PBEsol with a finer k-mesh on r²SCAN+rVV10 geometries predicts that a wurtzite Al0.67Sc0.33N(0001) capacitor with short-circuited Pt(111) electrodes (8 cation planes thick, ordered alloy with zigzag chains of the rarer cation, fcc Pt strained to fit the film, abrupt single-domain model, with Si in place of all the outermost cations at its top interface, at the top electrode) (remark: the same calculation in r2SCAN+rVV10 missed its lab check; an electrode reconstructed; includes any change in the interface's bonding) has a change in the electron barrier on polarization switching (pointing away from the electrode minus toward it) of -0.66 eV.
r²SCAN-D4//ωB97X-D3(BJ) gives the electron-induced loss of a singly charged chlorine cation from gas-phase TaCl4(NC4H8) leaving neutral TaCl3(NC4H8) and 2 free electrons (ligand: pyrrolidino) (remark: not checked against measurements) a thermochemical threshold energy at 0 K of 17.07 eV.
LAK with a full core hole on r²SCAN geometries predicts that an O atom (neighbours Zn at 1.91 Å (which has 4 O), Zn at 2.06 Å (5 O), Zn at 2.08 Å (4 O), In at 2.15 Å (5 O)) in amorphous indium zinc oxide with an atomic In:Zn ratio of 1:3 (melt-quench model no. 1, without defects, 1 eV smearing, energy calibration from the experimental ZnO peak position) (remark: not checked against measurements; a learned potential made the glass) has a peak cross-section of the O K-edge absorption (1st of 3 peaks) of 0.83 Mb, a peak cross-section of the O K-edge absorption (2nd of 3 peaks) of 0.78 Mb and a peak cross-section of the O K-edge absorption (3rd of 3 peaks) of 0.66 Mb.
r²SCAN ΔSCF on r²SCAN+rVV10 geometries predicts that a B atom (in B2H5; bonded to 3 H and B, and to N of the surface; one of 2 alike) of the adsorbed product of the step N-H* + B2H6 → N-B2H5* + H2 on β-Si3N4(0001) surface with 6.0 NH2 and 6.0 NH groups per nm² (adsorption density 0.67 nm⁻²) (remark: not checked against measurements; the product may have lower forms) has a core-level B 1s binding-energy shift (relative to B bonded to 4 H and B in gaseous B2H6) of -3.13 eV, an initial-state part of the B 1s shift (relative to B bonded to 4 H and B in gaseous B2H6) of -1.54 eV and a final-state (screening) part of the B 1s shift (relative to B bonded to 4 H and B in gaseous B2H6) of -1.59 eV.